Computed values

With PET-MAD-S 1.6 (machine-learned potential), we obtain for Ta3WN4 [P-6m2, No. 187] a lowest zone-center optical phonon frequency (negative if imaginary) of 89.58 cm-1.